At the PET-OMat-S (machine-learned potential) level, TiCo6Si5 [No. 65] shows an atomic volume of 11.2 Å³/atom.